{"formula": "cubic Li-Mg-Ga compound LiMg2Ga", "sg": "No. 225", "case": "V_Li×, 32-site supercell", "xc": "DFT-LDA", "density of states within about 0.4 eV of the Fermi level [states/eV per atom]": 0.210}
{"formula": "Ge2N2O", "sg": "Cc", "case": "(010) surface, 8.1 Å film", "xc": "DFT (PBEsol)", "surface energy [J/m²]": 1.5}
{"formula": "rhombohedral ordered Mg0.4Zn0.6O", "sg": "No. 160", "case": "V_O× (site 2 of 5), 30-site supercell", "expt.": "Mg0.4Zn0.6O (alloy, wurtzite, P63mc): optical gap 4.35 eV (film, 298 K, direct-gap plot, excitonic edge, barrier layer, optical transmittance)", "xc": "WC", "computed widest gap near the Fermi level [eV]": 0.854, "computed gap between filled and empty levels [eV]": 0.854}
{"formula": "Li2CdPd", "sg": "Fm-3m", "xc": "DFT (PBEsol)", "density of states within about 0.4 eV of the Fermi level [states/eV per atom]": 0.266}